- Mg3ScZn8 [P3m1, #156], neutral magnesium antisite on the zinc site (site 2 of 4), supercell size: 36 atoms, reference: pure elements: DFT (LDA) (remark: doubtful: it includes the strain energy of another functional's geometry) formation energy 0.5 eV
- BiF3 [Cmcm], (001) surface, 10.9 Å film: r²SCAN+D4+SOC (remark: doubtful: it includes the strain energy of another functional's geometry) surface energy σ 0.5 J m-2